With HSE06, we obtain for SnReMoS6 in P3m1 a density of states within about 0.2 eV of the Fermi level of 0.120 states/eV per atom, a spin polarisation near the Fermi level of 18.33 % and a largest spin moment on one atom of 0.754 μB.